Computed values

Compound	Space group	System	Theory	Remark	Substitutional energy [eV]
SrY2S3	P-3m1	P_S center (next to 6 Y), on 1 of 12 sublattice sites	LDA	doubtful: it includes the strain energy of another functional's geometry	1.06
Fr2RbGaF6	Fm-3m	Ge_Ga center, on 1 of 4 sublattice sites	r2SCAN+D3(BJ)-ATM	-	3.35
Zn8SSe7	P3m1	P_Se center (site 3 of 7), on 1 of 21 sublattice sites	HSE06	-	2.48
MoAl4	Cm	Cd_Mo center (10-fold site), on 1 of 6 sublattice sites	PET-OMAD-S (machine-learned potential)	-	2.29
beta-HgS	F-43m	Pt substituting for Hg, 1 in 16	PBEsol	doubtful: it includes the strain energy of another functional's geometry	1.42
BaO6Cl2	Fdd2	S_O center (site 2 of 3), on 1 of 24 sublattice sites	PBEsol	doubtful: the cell isn't fully relaxed	2.46
Ti3InN	Cmmm	As_N center, on 1 of 6 sublattice sites	r2SCAN	-	3.96
TiFe4Zn	F-43m	Ag substituting for Zn, 1 in 4	r2SCAN	doubtful	0.44
PdIn	Pm-3m	Sc substituting for In, 1 in 16	PBEsol	-	-1.29
TaPO5	P4/nmm	As_P center, on 1 of 8 sublattice sites	vdW-DF-cx	doubtful: it includes the strain energy of another functional's geometry	4.62
La2Ag3GaAl4	P-4m2	Cd_Ga center, on 1 of 4 sublattice sites	HSE06	-	0.59
D0c Pt3Al	-	Ga_Al center, on 1 of 8 sublattice sites	r2SCAN	-	1.01
A15 Ti3Au	-	Na_Au center, on 1 of 8 sublattice sites	r2SCAN+D3(BJ)+SOC	-	5.19
Pt7In	Fm-3m	Hg substituting for In, 1 in 4	r2SCAN+SOC	doubtful	1.45
HfPtSi	Pnma	Ag_Hf center, on 1 of 8 sublattice sites	MACE-MPA-0+D3(BJ) (machine-learned potential)	-	2.93
TaNbMo2S8	Pmm2	Fe_Nb center, on 1 of 4 sublattice sites	rVV10	-	1.51
TiVPt3Si5	P3m1	Ag_Pt center (site 3 of 3), on 1 of 9 sublattice sites	r2SCAN	-	2.68
Sr2AlNbO6	Fm-3m	Ru substituting for Al, 1 in 4	vdW-DF-cx	doubtful: it includes the strain energy of another functional's geometry	6.16
La2Cu4Ga3Sn	C222	Zn_Ga center (5-fold site), on 1 of 9 sublattice sites	HSE06	-	0.73
TiMoC	R3m	S_C center (site 2 of 2), on 1 of 8 sublattice sites	MACE-MPA-0 (machine-learned potential)	-	0.75
KZnAs	P-6m2	Si_As center, on 1 of 12 sublattice sites	r2SCAN+rVV10	doubtful	2.07
LaZnSbS	R-3m	Te_Sb center, on 1 of 8 sublattice sites	r2SCAN	-	-0.37
CdHg3STe3	R3m	Ga_Cd center, on 1 of 4 sublattice sites	r2SCAN	-	0.67
chalcopyrite silver aluminum telluride	-	P_Ag center, on 1 of 8 sublattice sites	SG4	doubtful: it includes the strain energy of another functional's geometry	2.09
CaHfIr	P4/nmm	Ta_Hf center, on 1 of 8 sublattice sites	PET-OMAD-S (machine-learned potential)	-	0.71
RhSn2	I4/mcm	Ga_Sn center, on 1 of 16 sublattice sites	SevenNet-0 (machine-learned potential)	-	-0.10
1T-tantalum disulfide	P-3m1	Ge_Ta center, on 1 of 9 sublattice sites	r2SCAN+D3(BJ)	-	2.57
CaCu2O3	Pmmn	Bi_Ca center, on 1 of 8 sublattice sites	PBEsol	-	4.12
Pb5Sn2Se2Te5	Cm	Ga_Sn center (next to 3 Se and 3 Te), on 1 of 6 sublattice sites	optB88-vdW	doubtful: it includes the strain energy of another functional's geometry	0.62
bcc tungsten	-	Ta_W center, on 1 of 32 sublattice sites	AM05	doubtful: it includes the strain energy of another functional's geometry	-0.47
Y3Sc5S8	R-3m	In_Sc center (site 1 of 3), on 1 of 10 sublattice sites	PBEsol	-	3.20
Ti2PdZn	F-43m	Sc_Ti center (next to 4 Pd and 4 Ti), on 1 of 16 sublattice sites	SOGGA	doubtful: it includes the strain energy of another functional's geometry	-0.04